First-principles data

phosphosilicate glass (PSG) with P:Si = 1:8 (Si32P4O74 model), reaction P-O + HCl → P-Cl + H-O of one molecule with one P-O bond, at a representative 1.57 Å P–O bond, attacked P coordinated by 4 O, leaving O by 1 P and 1 Si, P–O–Si angle 122°; r2SCAN on r2SCAN+rVV10 geometries (remark: the same calculation in r2SCAN+rVV10 missed its lab check on reaction energies; the glass is a bond-switching model; other bonds change too); product-state energy with the free molecule plus empty glass as the zero of energy (negative = more stable) 1.35 eV